Computed values

r²SCAN + SOC predicts that YCrMnSi2 (I-4m2, tetragonal) has an orbital contribution to the Y magnetic moment with spins oriented along the c axis of -0.001 Bohr magnetons, an orbital contribution to the Cr magnetic moment with spins oriented along the c axis of -0.011 Bohr magnetons, an orbital contribution to the Mn magnetic moment with spins oriented along the c axis of 0.013 Bohr magnetons, a local orbital moment on Y for spin quantisation along the a axis of -0.003 Bohr magnetons, a local orbital moment on Cr for spin quantisation along the a axis of -0.013 Bohr magnetons and a local orbital moment on Mn for spin quantisation along the a axis of 0.013 Bohr magnetons.
DFT-r2SCAN predicts that AgScP2O7 (C2) has a root-mean-square displacement of Ag along one axis at 0 K of 0.052 Å, a root-mean-square displacement of Sc along one axis at 0 K of 0.041 Å, a root-mean-square displacement of P along one axis at 0 K of 0.040 Å and a root-mean-square displacement of O along one axis at 0 K of 0.059 Å.
r²SCAN+rVV10 gives La2IrS (R-3m, rhombohedral) an unsigned quadrupole coupling constant (QCC) of Ir of 232 MHz and a highest nuclear quadrupole resonance frequency of iridium of 116 MHz.
r²SCAN+U predicts that KNiGa2(PO4)3·2H2O (C2/c, monoclinic) (at 300 K) has a phonon frequency at which cumulative κ_lat reaches 50% of the total of 60 cm-1.